DFT results

formula & space group & system & theory & remark & result \\
\hline
alpha-Al2O3 & R-3c & C on O's site next to Si on Al's site, charge +2, spin 1/2, about C1 symmetry, nucleus: O with 1 Si at 1.78 Å and 3 Al at 1.86 to 2.13 Å, 2.63 Å from the atom with the most spin & hybrid DFT (HSE06) & the sign means little, as η is near 1 & ¹⁷O nuclear quadrupole coupling e²Qq/h 3.53 MHz; η$_{EFG}$ 0.93 \\
amorphous SiO$_2$ network averaging 1/6 OH group per Si atom (model stoichiometry Si$_{36}$O$_{75}$H$_6$) & - & one CO2 molecule, at one cell's bottleneck, in a ring of 11 Si and 11 O atoms, centred 1.91 Å from the nearest atom of the undisturbed glass, closest contact O to H 2.18 Å & r2SCAN+rVV10 & not checked against measurements; the glass is a bond-switching model & permeation activation energy E$_P$ (maximum along the most favorable pathway through the glass, measured from the free gas) 0.88 eV; migration energy E$_m$ (deepest site to the peak of the lowest-barrier path across the glass) 1.28 eV; ZPVE contribution to the permeation energy barrier 0.05 eV \\